r²SCAN run on Mn3Fe2Ni (P3m1, No. 156) finished: DOS within ~0.2 eV of E_F = 0.850 states/eV per atom, spin polarisation in the vicinity of the Fermi level = -62.58 %, G_H = 38.83 GPa, Hill-averaged Young's modulus = 103.4 GPa, stiffness matrix element C11 = 203.1 GPa, stiffness matrix element C12 = 59.72 GPa
LDA run on TiSi3VC5 (P3m1, No. 156), same cell size and shape as TiSi3TaC5 finished: DOS within ~0.2 eV of E_F = 0.367 states/eV per atom, max. atomic spin moment m_s = 0.000 Bohr magnetons
r²SCAN run on TiW2TaC4 (C2/m, No. 12) finished: DOS within ~0.2 eV of E_F = 0.249 states/eV per atom
HSE06 run on Ba3In2Ge4 (C2/m, No. 12) finished: DOS within ~0.2 eV of E_F = 0.069 states/eV per atom
r²SCAN run on Sc5Ni (C2/m), at 4 GPa finished: DOS within ~0.2 eV of E_F = 1.186 states/eV per atom
PBEsol run on V5Ru3 (P4/mmm, No. 123) finished: DOS within ~0.2 eV of E_F = 1.073 states/eV per atom
r²SCAN run on Ba6MgLi (I4/mmm, No. 139) finished: DOS within ~0.2 eV of E_F = 1.350 states/eV per atom, G_H = 6.71 GPa, Hill-averaged Young's modulus = 16.37 GPa, stiffness matrix element C11 = 17.17 GPa, stiffness matrix element C12 = 5.23 GPa, stiffness matrix element C13 = 6.64 GPa
MS2 run on HfTi3C2N2 (Pmmm), +0.5% biaxial strain in the (001) plane finished: DOS within ~0.2 eV of E_F = 0.279 states/eV per atom
optB88-vdW run on Nb3Co2NiSi3 (P3m1, No. 156), [0001] axis strained uniaxially by +2% finished: DOS within ~0.2 eV of E_F = 0.395 states/eV per atom
rVV10 run on SnFeH (Pmma, No. 51) finished: DOS within ~0.2 eV of E_F = 0.330 states/eV per atom, spin polarisation in the vicinity of the Fermi level = 4.64 %, max. atomic spin moment m_s = 1.022 Bohr magnetons, magnetocrystalline anisotropy per atom (positive favours an easy axis over an easy plane) = 0.020 meV/atom, magnetocrystalline anisotropy constant K (K > 0 for an easy axis) = 0.259 MJ/m³, element-resolved orbital moment for the most magnetic element = 0.033 Bohr magnetons
r²SCAN run on In4Se3 (R-3m, No. 166) (remark: doubtful) finished: DOS within ~0.2 eV of E_F = 0.401 states/eV per atom
PBEsol run on Nb3Ir (Pm-3n), +2.4% biaxial strain in the (111) plane finished: DOS within ~0.2 eV of E_F = 0.699 states/eV per atom, E_strain = 19.30 meV/atom, average of the two in-plane principal stresses (tension taken as positive) = 7.582 GPa
LDA (VWN) run on Pd2Pt6Si (Immm, No. 71), [010] axis strained uniaxially by -1.5% finished: DOS within ~0.2 eV of E_F = 1.042 states/eV per atom
r²SCAN run on Sn4CSi3 (Amm2, No. 38), +1% equibiaxial strain in (001) finished: DOS within ~0.2 eV of E_F = 0.087 states/eV per atom, E_strain = 1.651 meV/atom, average of the two in-plane principal stresses (tension taken as positive) = 1.123 GPa
N12 run on AgAl2S4 (P-42m, No. 111), +0.5% equibiaxial strain in (001) finished: DOS within ~0.2 eV of E_F = 0.643 states/eV per atom, E_strain = 0.236 meV/atom, average of the two in-plane principal stresses (tension taken as positive) = 0.418 GPa
vdW-DF-C09 run on Sr4RhAg3 (R-3m, No. 166), same cell size and shape as Ca4RhAg3 finished: DOS within ~0.2 eV of E_F = 0.484 states/eV per atom